According to RPA+ on HSE06's orbitals, O migration by the vacancy mechanism in HfO2 (polar orthorhombic, charge +2) (remark: not checked against measurements) has an Em (third-shortest jump, 2.65 Å) of 0.77 eV. At the HSE06 on a learned potential's paths level, sodium vacancy (V_Na) diffusion in monoclinic Na2Ho2B2TeO10 (P2_1/c) (ion charge: 1, path: the easiest) shows a migration barrier of 0.75 eV. At the RPA+ on HSE06's orbitals level, aluminum interstitial migration in calcium fluoride (fluorite-type, charge state +3) (remark: 2 of the search's elastic bands or relaxations gave no result, which could hide a lower path; r2SCAN's value in the smaller cell, where this and the later corrections are taken, differs from the larger cell's by 0.24 eV; this method missed its lab check) shows a migration energy Em for 3D transport of 2.02 eV. According to HSE06, migration of the Ge_B–V_B pair in cubic boron arsenide (F-43m) (zinc-blende, charge state -2) has a migration barrier for 3D percolation of 3.91 eV and a highest saddle-point energy for solute jumps of 1.91 eV. At the r²SCAN level, platinum interstitial migration in monoclinic ordered Hf0.5Zr0.5O2 (Pc) (ordered ferroelectric, charge state +2) shows a migration energy barrier along the [1 0 0] direction of 2.21 eV, a (0 1 0) in-plane migration barrier (upper bound) of 2.46 eV and a migration barrier ΔEm in all three dimensions (upper limit) of 3.63 eV. According to r²SCAN, Au migration by the interstitial mechanism in MgO (rock-salt, charge -1) (remark: this method missed its lab check) has a migration energy Em for 3D transport of 0.95 eV. At the HSE06 level, cobalt interstitial migration in cubic YAG (Ia-3d) (garnet, charge state +3, unpaired electrons: 4) shows a migration barrier for 3D percolation of 0.97 eV. At the r²SCAN level, Ge migration by the interstitial mechanism in C (diamond-cubic, charge 0, unpaired electrons: 2) (remark: If the spin changes on the way, to 0 unpaired electrons, the barrier in r2SCAN could be as low as 7.22 eV, or lower if opposite spins part; If the spin changes on the way, to 0 unpaired electrons, the barrier in HSE06 could be as low as 7.20 eV, or lower if opposite spins part) shows a migration energy Em for 3D transport of 7.82 eV. According to CCSD(T) embedded in RPA+, cobalt interstitial migration in boron nitride (zinc-blende, charge state +1, unpaired electrons: 2) (remark: this method missed its lab check) has a migration energy Em for 3D transport of 1.56 eV. At the r2SCAN on a learned potential's paths level, calcium vacancy (V_Ca) diffusion in orthorhombic CaPtGe2 (Immm) (path: the easiest) shows a migration barrier of 2.38 eV. At the r²SCAN level, lanthanum interstitial migration in orthorhombic disilicon dinitride oxide (Cmc2_1) (orthorhombic, charge state +3) shows a migration energy barrier along the [0 0 1] direction of 1.66 eV. At the r²SCAN level, sulfur interstitial migration in alumina (corundum, charge state +2) (remark: this method missed its lab check) shows a migration energy Em for 3D transport of 2.35 eV. At the HSE06 level, calcium interstitial migration in tetragonal zirconium silicate (I4_1/amd) (zircon-type, charge state +2) shows a migration energy barrier along the [0 0 1] direction of 0.10 eV. At the HSE06 level, In migration by the interstitial mechanism in GaN (P63mc) (wurtzite, charge +1) (remark: In r2SCAN a form with the displaced host atom further from the guest, or the host further rearranged, lies up to 0.2 eV below the lowest compact form) shows an E_mig within the (0 0 1) plane of 1.52 eV. At the r²SCAN level, N migration by the interstitial mechanism in AlAs (F-43m) (zinc-blende, charge -1) shows a migration barrier for 3D percolation of 1.60 eV. According to CCSD(T) embedded in RPA+, boron interstitial migration in titanium dioxide (rutile, charge state +3) (remark: this method missed its lab check) has a diffusion barrier along [0 0 1] of 0.88 eV. According to HSE06, platinum interstitial migration in gallium antimonide (charge state 0) has a migration barrier for 3D percolation of 0.53 eV. According to HSE06, carbon interstitial migration in cubic scandium oxide (Ia-3) (bixbyite, charge state -2) has a migration barrier for 3D percolation of 2.05 eV. At the CCSD(T) embedded in RPA+ level, bromine interstitial migration in silica (α-quartz, charge state +1) (remark: this method missed its lab check) shows a diffusion barrier along [0 0 1] of 0.44 eV. At the HSE06 level, molybdenum interstitial migration in ordered In0.5Ga0.5As (ordered zinc-blende, charge state +2, unpaired electrons: 2) (remark: The search reached its limit of time before it had tried every likely hop, so a lower path is likelier than usual; If the spin changes on the way, to 4 unpaired electrons, the barrier in r2SCAN could be as low as 0.62 eV; If the spin changes on the way, to 4 unpaired electrons, the barrier in HSE06 could be as low as 0.62 eV) shows an E_mig (within the (0 0 1) plane) of 0.89 eV. According to RPA+ on HSE06's orbitals, calcium interstitial migration in zinc telluride (charge state +2) (remark: this method missed its lab check) has a migration energy Em for 3D transport of 1.37 eV. According to RPA+ on r2SCAN's orbitals, As migration by the interstitial mechanism in AlN (wurtzite, charge -1) (remark: this method missed its lab check) has a migration energy Em for 3D transport of 1.66 eV. At the r2SCAN+U on a learned potential's paths level, oxygen vacancy (V_O) diffusion in rhombohedral MgFe2PdO6 (R3) (ion charge: -2, path: the easiest) shows a migration barrier of 1.18 eV. According to HSE06, potassium interstitial migration in cubic indium oxide (Ia-3) (bixbyite, charge state +1) has a migration barrier for 3D percolation of 1.90 eV.